First-principles data

In the lab, Sb (R-3m) shows a shear modulus of 19.6 GPa (A7) and a Young's modulus of 77.9 GPa (298 K). We ran r²SCAN on rhombohedral Sb and found that its elastic shear modulus is 24.3 GPa and its Young's modulus is 58.8 GPa. We ran r²SCAN on mu-Ni7Nb6 and found that its elastic shear modulus is 103 GPa and its Young's modulus is 265 GPa. We ran r2SCAN+rVV10 on monoclinic Sn7CoZn8Ag16Te8S24 (#8) and found that its elastic shear modulus is 16 GPa and its Young's modulus is 45 GPa. We ran r2SCAN+U on Al2MoO6 (Pbcn) and found that its elastic shear modulus is 123 GPa and its Young's modulus is 314 GPa. We ran r²SCAN on orthorhombic VTaB3 (#63) and found that its elastic shear modulus is 236 GPa and its Young's modulus is 563 GPa. When orthorhombic AuLaSrSi3 (#69) is calculated with r²SCAN, the elastic shear modulus is 56 GPa and the Young's modulus is 138 GPa. When monoclinic BiRbSiS4 (#14) is calculated with r²SCAN, the elastic shear modulus is 13 GPa and the Young's modulus is 31 GPa. When orthorhombic ZnPdY2 (#38) is calculated with r²SCAN, the elastic shear modulus is 16 GPa and the Young's modulus is 45 GPa. When trigonal SrSiTeO6 (#149) is calculated with r²SCAN, the elastic shear modulus is 64 GPa and the Young's modulus is 163 GPa. We ran r²SCAN on CuZnS2 (I-42d) and found that its elastic shear modulus is 21 GPa and its Young's modulus is 57 GPa. When rhombohedral MoBa16Ge16Si15 (#146) is calculated with r²SCAN, the elastic shear modulus is 30 GPa and the Young's modulus is 76 GPa. When monoclinic Co3RbO6 (#12) is calculated with r²SCAN, the elastic shear modulus is 34 GPa and the Young's modulus is 89 GPa. When orthorhombic Al2Ta (#62) is calculated with r²SCAN, the elastic shear modulus is 96 GPa and the Young's modulus is 238 GPa. When tetragonal AlHf4P (#97) is calculated with r2SCAN+rVV10, the elastic shear modulus is 97 GPa and the Young's modulus is 236 GPa. When trigonal CdSb4Se7 (#164) is calculated with r2SCAN+rVV10, the elastic shear modulus is 21 GPa and the Young's modulus is 54 GPa. When Mn2NbS6 (C2/m) is calculated with r2SCAN+rVV10, the elastic shear modulus is 22 GPa and the Young's modulus is 56 GPa. When orthorhombic Hf5Sc5Ge6 (#38) is calculated with r2SCAN+rVV10, the elastic shear modulus is 85 GPa and the Young's modulus is 205 GPa. When rhombohedral NbSr8Ba7O16 (#166) is calculated with r²SCAN, the elastic shear modulus is 46 GPa and the Young's modulus is 117 GPa. When orthorhombic Ni2AcGe (#62) is calculated with r²SCAN, the elastic shear modulus is 35 GPa and the Young's modulus is 93 GPa. We ran r²SCAN on orthorhombic Ga6Fe6Ti (#71) and found that its elastic shear modulus is 76 GPa and its Young's modulus is 190 GPa. We ran r2SCAN+D4 on orthorhombic TeF4 (#19) and found that its elastic shear modulus is 10 GPa and its Young's modulus is 25 GPa. When ZrTi15N16 (Im-3m) is calculated with r²SCAN, the elastic shear modulus is 196 GPa and the Young's modulus is 481 GPa. When cubic TiHfBa2O6 (#225) is calculated with r²SCAN, the elastic shear modulus is 112 GPa and the Young's modulus is 277 GPa. We ran r²SCAN on BiMg2O4 (C2/m) and found that its elastic shear modulus is 56 GPa and its Young's modulus is 146 GPa.